First-principles data

a shorted capacitor of polar (Pca21) HfO2 (001) between Si-ended WSi2(001) electrodes (8 cation planes thick, tetragonal WSi2 strained to fit the film, abrupt single-domain model, polarization counted from cubic fluorite, polarized from bottom to top, with one O moved from the film's outermost layer into the electrode at the bottom interface, one per 52 Å², neutral cell, planes counted from the interface that the polarization points away from) was studied in r2SCAN+rVV10 (remark: not checked against measurements), where its density of states at the Fermi level in cation plane 1 equals 0.047 per eV per cation, its density of states at the Fermi level in cation plane 2 equals 0.0014 per eV per cation, its density of states at the Fermi level in cation plane 3 equals 9.4e-05 per eV per cation, its density of states at the Fermi level in cation plane 4 equals 9.3e-06 per eV per cation, its density of states at the Fermi level in cation plane 5 equals 2.5e-05 per eV per cation and its density of states at the Fermi level in cation plane 6 equals 0.00032 per eV per cation.
Within r2SCAN+rVV10 on r2SCAN geometries, the recoil ejection of Si(CH3) from the surface of a-SiO2 with surface Si–CH3 groups (4.1 nm⁻²) (entire Si(CH3) fragment knocked perpendicularly away from the surface, initially held by 3 Si–O bonds with its Si atom 2.25 Å lower than the highest atom, lateral cell area 1.45 nm², 0 K) (remark: not checked against measurements; a learned potential made the glass) is found to have a frozen-atom removal energy (to take neutral Si(CH3) far away with every atom frozen) of 15.59 eV.
Within rev-vdW-DF2, Mo(N(CH3)2)4 adsorbed on Mo(321) precovered with 10.8 NH per nm² (slab area 1.67 × 10⁻¹⁴ cm² per cell) is found to have a longest Mo-N bond length within the adsorbate of 1.95 Å and a C-N bond length within the adsorbate of 1.46 Å.
A C atom (bonded to 3 H and B, and to Ti of the surface; one of 2 alike) of intact adsorbed BMe3 on clean (100)-oriented TiN surface (coverage = 0.86/nm2) was studied in PBEsol ΔSCF on r2SCAN+rVV10 geometries (remark: not checked against measurements; the hole is probably overscreened in this small cell), where its core-level C 1s binding-energy shift (relative to C bonded to 3 H and B in gaseous BMe3, after adding the adsorbate-free surface's work function) equals -2.47 eV.